Simulation summary

Al on Si's site near the interface of SiO2 on Si0.75Ge0.25(001) strained to Si, site in the amorphous SiO2 film, 1.3 Å off interface 1, CN = 4 (O) by HISS (remark: one site in one model; shallow levels aren't counted) -> stable charge state q for E_F anywhere in the Si0.75Ge0.25 band gap -1 e